Task: estimate the r2SCAN meta-GGA result for a (001) film of ZrIn2 (about 14 Å thick, with Al for the outermost In).
Answer: E_vac − E_F 3.9 eV

Q: What does MS-B86bl give for a 2D form of PtHfSe3Te [C2/m] (number of layers: 2)?
A: The E_vac − E_F is 4.5 eV.